Cs6SI2Br2 (space group C2/m, #12) was studied in r2SCAN+rVV10, where its average Bader charge of Cs equals 0.80 e, its average Bader charge of S equals -1.49 e, its average Bader charge of I equals -0.83 e and its average Bader charge of Br equals -0.84 e. Eu3S2F4 (space group I4/mmm, #139) was studied in HSE, where its calculated band-gap energy equals 0.00 eV.